Crystal & Space group & Case & Method & Remark & Result \\
\hline
MAX-phase AlNTi₂ & - & - & HISS & - & DOS within ~0.4 eV of E_F 0.317 states/eV per atom \\
Ag₂Si₂Sr & I4/mmm & Ag_Si⁰ defect, 25-atom cell & PBEsol & - & DOS within ~0.4 eV of E_F 0.327 states/eV per atom \\
La2AlGa & Cmcm & - & PBEsol & - & DOS within ~0.4 eV of E_F 0.653 states/eV per atom; G_H 37.12 GPa; isotropic Young's modulus in the Voigt–Reuss–Hill (VRH) scheme 92.35 GPa; ω_max(Γ) of the simulation cell 297.8 1/cm; enthalpy of mixing ΔH_mix from the Cmcm end members LaAl and LaGa -28.70 meV per atom; Poisson's ratio (Hill) 0.244 \\
BLa₂Pd₆Sn & C2/m & Snᵢ⁰ defect, 30-atom cell & HISS & - & DOS within ~0.4 eV of E_F 0.362 states/eV per atom \\
Ga₅NSr₆ & R3̄c & - & HSE06 & - & DOS within ~0.4 eV of E_F 0.379 states/eV per atom \\
Al₃Ti₈ & C2/m & - & HSE06 & - & DOS within ~0.4 eV of E_F 0.653 states/eV per atom \\
MnNi₃Se₄ & P4̄3m & As_Se defect, 1 in 16 & GAM & doubtful: the average over energy may be far from the value at the Fermi level itself, and can even change the other way & DOS within ~0.4 eV of E_F 0.737 states/eV per atom \\
hafnium diboride & P3̄m1 & Al_B defect, 1 in 36 & r2SCAN & - & DOS within ~0.4 eV of E_F 0.092 states/eV per atom \\
PdY & P2₁/m & - & PBEsol & doubtful: it relaxed to a cell whose proportions differ from the given one's by over 8% & DOS within ~0.4 eV of E_F 0.651 states/eV per atom \\
Ir3Cu & P4/mmm & Rh substituting for Ir (next to 12 Ir), 16.7% Rh & HSE06 & - & DOS within ~0.4 eV of E_F 0.644 states/eV per atom \\
Ca3CuIn3Si2 & P31m & - & r2SCAN & - & DOS within ~0.4 eV of E_F 0.237 states/eV per atom \\
Ni₅V & C2/m & - & r2SCAN & - & DOS within ~0.4 eV of E_F 1.067 states/eV per atom \\
A15 Nb3Sn & Pm-3n & Be substituting for Sn, 1 in 8 & LDA & - & DOS within ~0.4 eV of E_F 1.177 states/eV per atom \\
CoNbTe₂ & Cmce & - & r2SCAN & - & DOS within ~0.4 eV of E_F 0.814 states/eV per atom \\
Ga₃GeSc₄ & Pmm2 & V_Sc⁰ defect (next to 5 Ga and 2 Ge), 32-atom cell & r2SCAN+rVV10 & - & DOS within ~0.4 eV of E_F 0.654 states/eV per atom \\
C₂HfTa & R3̄m & Nb_Ta defect, 1 in 7 & PBEsol & - & DOS within ~0.4 eV of E_F 0.273 states/eV per atom \\